## gaseous ReH2, name: rhenium dihydride
ωB97M-V//ωB97X-D3(BJ) results
remark: a ground state's spin is unsure
weight of H-centered 1s orbitals in the vertical-ionization hole orbital: 62 %
weight of Re-centered 5d orbitals in the vertical-ionization hole orbital: 32 %
weight of the vertical-ionisation hole orbital outside the span of the occupied free-atom shells: 5 %
rms radius of the hole orbital for vertical ionization: 1.8 Å

## gaseous InH3(C2H4), name: (ethylene)trihydridoindium
ωB97M-V//ωB97X-D3(BJ) results
weight of H-centered 1s orbitals in the vertical-ionization hole orbital: 67 %
weight of In-centered 5p orbitals in the vertical-ionization hole orbital: 28 %
rms radius of the hole orbital for vertical ionization: 1.8 Å

## gaseous NiH(dmap), name: (1-dimethylamino-2-propoxo)hydridonickel
ωB97M-V//ωB97X-D3(BJ) results
remark: spin-contaminated
weight of H-centered 1s orbitals in the vertical-ionization hole orbital: 30 %
weight of Ni-centered 3d orbitals in the vertical-ionization hole orbital: 27 %
weight of N-centered 2p orbitals in the vertical-ionization hole orbital: 18 %
weight of Ni-centered 4s orbitals in the vertical-ionization hole orbital: 15 %
rms radius of the hole orbital for vertical ionization: 1.7 Å

## gaseous ZrH2F2, name: difluorodihydridozirconium
ωB97M-V//ωB97X-D3(BJ) results
weight of H-centered 1s orbitals in the vertical-ionization hole orbital: 64 %
weight of Zr-centered 4d orbitals in the vertical-ionization hole orbital: 28 %
weight of the vertical-ionisation hole orbital outside the span of the occupied free-atom shells: 4 %
rms radius of the hole orbital for vertical ionization: 1.7 Å

## gaseous BHMe2, name: dimethylborane
ωB97M-V//ωB97X-D3(BJ) results
weight of H-centered 1s orbitals in the vertical-ionization hole orbital: 43 %
weight of C-centered 2p orbitals in the vertical-ionization hole orbital: 31 %
weight of B-centered 2p orbitals in the vertical-ionization hole orbital: 22 %
rms radius of the hole orbital for vertical ionization: 1.7 Å

## gaseous [GaH3]2, name: gallium trihydride dimer
ωB97M-V//ωB97X-D3(BJ) results
weight of H-centered 1s orbitals in the vertical-ionization hole orbital: 69 %
weight of Ga-centered 4p orbitals in the vertical-ionization hole orbital: 27 %
rms radius of the hole orbital for vertical ionization: 2.4 Å

## gaseous YH2(OH), name: dihydrido(hydroxo)yttrium
ωB97M-V//ωB97X-D3(BJ) results
weight of H-centered 1s orbitals in the vertical-ionization hole orbital: 79 %
weight of Y-centered 4d orbitals in the vertical-ionization hole orbital: 10 %
weight of the vertical-ionisation hole orbital outside the span of the occupied free-atom shells: 5 %
rms radius of the hole orbital for vertical ionization: 2.0 Å

## gaseous LaH2(NH2), name: amidodihydridolanthanum
ωB97M-V//ωB97X-D3(BJ) results
weight of H-centered 1s orbitals in the vertical-ionization hole orbital: 71 %
weight of La-centered 5d orbitals in the vertical-ionization hole orbital: 22 %
weight of the vertical-ionisation hole orbital outside the span of the occupied free-atom shells: 4 %
rms radius of the hole orbital for vertical ionization: 2.0 Å

## gaseous Hf(O)H2, name: dihydridooxohafnium
ωB97M-V//ωB97X-D3(BJ) results
weight of H-centered 1s orbitals in the vertical-ionization hole orbital: 67 %
weight of Hf-centered 5d orbitals in the vertical-ionization hole orbital: 15 %
weight of O-centered 2p orbitals in the vertical-ionization hole orbital: 13 %
weight of the vertical-ionisation hole orbital outside the span of the occupied free-atom shells: 4 %
rms radius of the hole orbital for vertical ionization: 1.8 Å

## gaseous FeH2, name: iron dihydride
ωB97M-V//ωB97X-D3(BJ) results
weight of H-centered 1s orbitals in the vertical-ionization hole orbital: 96 %
rms radius of the hole orbital for vertical ionization: 1.9 Å

## gaseous AlH3(NEtMe2), name: (ethyldimethylamine)trihydridoaluminium (DMEAA)
ωB97M-V//ωB97X-D3(BJ) results
weight of H-centered 1s orbitals in the vertical-ionization hole orbital: 70 %
weight of Al-centered 3p orbitals in the vertical-ionization hole orbital: 25 %
rms radius of the hole orbital for vertical ionization: 1.8 Å

## gaseous C2H5F, name: fluoroethane
ωB97M-V//ωB97X-D3(BJ) results
weight of H-centered 1s orbitals in the vertical-ionization hole orbital: 36 %
weight of F-centered 2p orbitals in the vertical-ionization hole orbital: 33 %
weight of C-centered 2p orbitals in the vertical-ionization hole orbital: 29 %
rms radius of the hole orbital for vertical ionization: 1.5 Å

## gaseous PdH2, name: palladium dihydride
ωB97M-V//ωB97X-D3(BJ) results
remark: a species has a lower, rearranged form
weight of H-centered 1s orbitals in the vertical-ionization hole orbital: 58 %
weight of Pd-centered 4d orbitals in the vertical-ionization hole orbital: 38 %
rms radius of the hole orbital for vertical ionization: 1.6 Å

## gaseous GeH2F2, name: difluorogermane
ωB97M-V//ωB97X-D3(BJ) results
weight of H-centered 1s orbitals in the vertical-ionization hole orbital: 48 %
weight of F-centered 2p orbitals in the vertical-ionization hole orbital: 35 %
weight of Ge-centered 4p orbitals in the vertical-ionization hole orbital: 14 %
rms radius of the hole orbital for vertical ionization: 1.7 Å

## gaseous BH3(thf), name: trihydrido(tetrahydrofuran)boron
ωB97M-V//ωB97X-D3(BJ) results
weight of H-centered 1s orbitals in the vertical-ionization hole orbital: 48 %
weight of B-centered 2p orbitals in the vertical-ionization hole orbital: 28 %
weight of O-centered 2p orbitals in the vertical-ionization hole orbital: 18 %
weight of the vertical-ionisation hole orbital outside the span of the occupied free-atom shells: 5 %
rms radius of the hole orbital for vertical ionization: 1.6 Å

## gaseous AlH3(NH3), name: amminetrihydridoaluminium
ωB97M-V//ωB97X-D3(BJ) results
weight of H-centered 1s orbitals in the vertical-ionization hole orbital: 71 %
weight of Al-centered 3p orbitals in the vertical-ionization hole orbital: 26 %
rms radius of the hole orbital for vertical ionization: 1.7 Å